PBE gives SnSi7Ge3C5 (Cm) (remark: doubtful: the cell and its end members may not have kept one structure) an energy of mixing ΔE_mix (reference states: SnSi7Ge8 and SnSi7C8, both in space group I-4m2) of 448.0 meV per atom.